First-principles data

When ThRhSi3 [I4mm, no. 107] is calculated with DFT-r2SCAN, the formation energy is -0.8 eV/atom.